Simulation summary

Within rev-vdW-DF2, the band of the Si-O stretch of OH bonded to Hf and Si (one mode per cell) at the reacting site before the step O-H* + O-HfCl3* → (O)2HfCl2* + HCl (earlier: HfCl4 binds at O-H and loses Cl as HCl) on a-SiO2 surface at a coverage of 4.1 OH/nm² (cell covering 1.5 square nanometres) (remark: one small patch, and a learned potential made the glass) is found to have an average interatomic distance in the bonds that stretch of 1.687 Å.

The band of the Si-H stretch of SiH bonded to three Si (2 modes per cell) at the reacting site before the step Si-H* + MoO2Cl2 → Si-MoO2Cl* + HCl on Si(100)-(2×1)-H phase with all dimers doubly occupied as H–Si–Si–H (cell covering 1.2 square nanometres) was studied in rev-vdW-DF2, where its average interatomic distance in the bonds that stretch equals 1.505 Å.